Computed values

crystal, theory, remark, result
"stannite-type Cu2CdGeTe4(001) on a B1 MgO(100) substrate, lattice match 2", r²SCAN+rVV10, -, work of separation per unit area 0.543 J m⁻²; smallest cross-interface atomic separation 2.05 Å; dipole potential step across the interface 1.25 eV
marcasite-type NiSb2(101) on a tetragonal Rb2HgO2(001) substrate, r²SCAN+rVV10, this method failed a lab check: work of separation, work of separation per unit area 0.287 J m⁻²
hexagonal CdS(11-20) on a trigonal CaMg2N2(10-11) substrate, r²SCAN+rVV10, -, work of separation per unit area 0.676 J m⁻²; smallest cross-interface atomic separation 2.30 Å; dipole potential step across the interface 1.97 eV
tetragonal Pt2Si(100) on a cubic La(100) substrate, r²SCAN+rVV10, -, work of separation per unit area 3.45 J m⁻²; smallest cross-interface atomic separation 2.97 Å; work function difference (film minus the substrate) 2.54 eV
"F-43m GaAs(100) on P-3m1 CaZn2As2(10-11), fit 3", r²SCAN+rVV10, -, work of separation per unit area 0.741 J m⁻²; smallest cross-interface atomic separation 2.47 Å; dipole potential step across the interface 0.712 eV
cubic LiCl(100) on a wolframite-type InNbO4(010) substrate, r²SCAN+rVV10, -, work of separation per unit area 0.945 J m⁻²; smallest cross-interface atomic separation 1.95 Å; dipole potential step across the interface -0.0885 eV
P-3m1 Ta2C(0001) on R-3m Y2C(0001), r²SCAN+rVV10, -, work of separation per unit area 3.10 J m⁻²; smallest cross-interface atomic separation 3.16 Å; work function difference (film minus the substrate) 1.04 eV
Na(110) bonded to ZrO2(210) (polar orthorhombic hafnia structure), r²SCAN+rVV10, this method failed a lab check: a work of adhesion's change between two substrates, interface separation energy 0.900 J m⁻²; adhesion energy W_ad (capped at twice the metal's surface energy) 0.526 J m⁻²; contact angle (CA) 0 deg
trigonal NiTe2(0001) on a C-type Lu2Si2O7(110) substrate, r²SCAN+rVV10, this method failed a lab check: work of separation, work of separation per unit area 0.440 J m⁻²
double-layer Ta2Te3, r²SCAN+rVV10, this method failed a lab check: work of separation, separation energy per unit area 0.349 J m⁻²
"Pbcn CaNb2O6(110) on I-42m Ag2ZnSnS4(001), fit 2", r²SCAN+rVV10, -, work of separation per unit area 0.459 J m⁻²; smallest cross-interface atomic separation 2.27 Å; dipole potential step across the interface -0.0325 eV
tetragonal Mn2Au(110) on an InSe(0001) [P63/mmc] substrate, r²SCAN+rVV10, this method failed a lab check: work of separation, work of separation per unit area 0.467 J m⁻²